HSE06 on r2SCAN+rVV10 geometries predicts that a vacuum-separated HfO₂ (110) slab containing 6 cation planes and constructed from the tetragonal structure (space group P42/nmc) (indexing cell 3.6 Å × 3.6 Å × 5.2 Å, O-to-NH substitution density of 1 per 26 Å² per side) (remark: not checked against measurements; the film left that phase as it relaxed, and what it became depends on the search; the bare film was held to its symmetry) has a reaction energy ΔE per replacement of O with NH on the pristine film, consuming NH₃ and releasing H₂O (negative if favourable) of -0.320 eV.
transition-state theory on rev-vdW-DF2//r2SCAN+rVV10 gives the etch step (*O)SiF3 + H(g) → *O• + SiHF3(g) (H• breaking the last Si-O back bond, from the Si side; once the site has reacted with 1 HF) on (0001)-oriented α-quartz (SiO₂) with 9.7 × 10¹⁴ geminal surface hydroxyls per cm² (A_cell = 1.44 nm²) (remark: r2SCAN+rVV10 missed its lab check on barriers; a lower path may exist; semilocal DFT tends to lower or remove radicals' barriers; the products lie above the transition state) a log₁₀ of the barrier-crossing rate (s⁻¹ per free site) from the gas phase at 25 °C and 1 Torr of -21.3, a log₁₀ of the barrier-crossing rate (s⁻¹ per free site) from the gas phase at 250 °C and 1 Torr of -10.0 and a log₁₀ of the barrier-crossing rate (s⁻¹ per free site) from the gas phase at 600 °C and 1 Torr of -4.1.